crystal, system, functional, remark, result
complexation equilibrium [Zr(OH)4(H2O)2] + H⁺ + Cl⁻ ⇌ [ZrCl(OH)3(H2O)2] + H2O in aqueous medium, -, ωB97M-V/C-PCM//B3LYP-D4 with no outer waters and a literature proton hydration energy, "not checked against measurements, and ωB97M-V/SMD's mean absolute error on binding constants is 8.1 log units", log10 of the equilibrium constant at 25 °C 6.5
ligand substitution in aqueous medium ([Ti(OH)4(H2O)2] + C6H13NO4 ⇄ [Ti(C6H11NO4)(OH)2] + 4 H2O), "ligand, in any protonation state: bicinate", PBE0-D3(BJ)/SMD//B3LYP-D4 with 12 explicit outer waters, "not checked against measurements, and ωB97M-V/SMD's mean absolute error on binding constants is 1.8 log units", log10 of the equilibrium constant at 25 °C 14.6
ligand substitution in aqueous medium ([TaO(OH)3(H2O)2] + C2H6O2 ⇄ [Ta(C2H4O2)(OH)3(H2O)] + 2 H2O), "ligand, in any protonation state: ethylene glycol", ωB97M-V/C-PCM//B3LYP-D4 with no outer waters, "not checked against measurements, and ωB97M-V/SMD's mean absolute error on binding constants is 8.1 log units", log10 of the equilibrium constant at 25 °C 7.4
complexation reaction [Ti(C2H3O2)(OH)3(H2O)] + C2H4O2 ⇌ [TiO(C2H3O2)2(H2O)2] + H2O in aqueous medium, "ligand, in any protonation state: acetate", ωB97M-V/SMD//B3LYP-D4 with 12 explicit outer waters plus a DLPNO-CCSD(T) correction found without them, "not checked against measurements, and ωB97M-V/SMD's mean absolute error on binding constants is 1.8 log units", log10 of the equilibrium constant at 25 °C 11.6
aqueous equilibrium [MoO3Cl]⁻ + Cl⁻ + H2O + H⁺ ⇌ [MoO2Cl2(OH)(H2O)]⁻, -, ωB97M-V/SMD//B3LYP-D4 with 12 explicit outer waters plus a DLPNO-CCSD(T) correction found without them, "not checked against measurements, and ωB97M-V/SMD's mean absolute error on binding constants is 1.8 log units", log10 of the equilibrium constant at 25 °C -1.9
the aqueous equilibrium [PtCl3(OH)3]²⁻ + Cl⁻ + H⁺ ⇌ [PtCl4(OH)2]²⁻ + H2O, -, ωB97M-V/SMD//B3LYP-D4 with 12 explicit outer waters, "not checked against measurements, and ωB97M-V/SMD's mean absolute error on binding constants is 1.8 log units", log10 of the equilibrium constant at 25 °C 6.2; standard Gibbs energy of reaction at 25 °C -35.6 kJ/mol
ligand substitution in aqueous medium ([Ti(OH)4(H2O)2] + C3H7NO3 ⇄ [Ti(C3H6NO3)(OH)3(H2O)] + 2 H2O), "ligand, in any protonation state: L-serinate", PBE0-D3(BJ)/SMD//B3LYP-D4 with no outer waters, "not checked against measurements, and ωB97M-V/SMD's mean absolute error on binding constants is 8.1 log units", log10 of the equilibrium constant at 25 °C 8.9
complexation reaction [TiO(OH)4]²⁻ + C2H4O2 = [TiO(C2H3O2)(OH)3(H2O)]²⁻ in water, "ligand, in any protonation state: acetate", PBE0-D3(BJ)/SMD//B3LYP-D4 with 12 explicit outer waters, "not checked against measurements, and ωB97M-V/SMD's mean absolute error on binding constants is 1.8 log units", log10 of the equilibrium constant at 25 °C 4.5
aqueous equilibrium [NbO(OH)4(H2O)]⁻ + C3H4O4 ⇌ [NbO(C3H2O4)(OH)2(H2O)]⁻ + 2 H2O, "ligand, in any protonation state: malonate", PBE0-D3(BJ)/SMD//B3LYP-D4 with no outer waters, "not checked against measurements, and ωB97M-V/SMD's mean absolute error on binding constants is 8.1 log units", log10 of the equilibrium constant at 25 °C 13.7
the aqueous equilibrium [SiO2(OH)2]²⁻ + C2H5NO2 + H2O ⇌ [Si(C2H4NO2)(OH)5]²⁻, "ligand, in any protonation state: glycinate", ωB97M-V/SMD//B3LYP-D4 with no outer waters, "not checked against measurements, and ωB97M-V/SMD's mean absolute error on binding constants is 8.1 log units", log10 of the equilibrium constant at 25 °C -0.5; standard Gibbs energy of reaction at 25 °C 2.9 kJ/mol
complexation reaction [TaF(OH)4(H2O)] + HF ⇌ [TaF2(OH)3(H2O)] + H2O in aqueous medium, -, PBE0-D3(BJ)/SMD//B3LYP-D4 with 12 explicit outer waters, "not checked against measurements, and ωB97M-V/SMD's mean absolute error on binding constants is 1.8 log units", log10 of the equilibrium constant at 25 °C 4.2
aqueous equilibrium [GeCl3(OH)2]⁻ + Cl⁻ + H⁺ ⇌ [GeCl4(OH)(H2O)]⁻, -, PBE0-D3(BJ)/SMD//B3LYP-D4 with 12 explicit outer waters, "not checked against measurements, and ωB97M-V/SMD's mean absolute error on binding constants is 1.8 log units", log10 of the equilibrium constant at 25 °C -5.6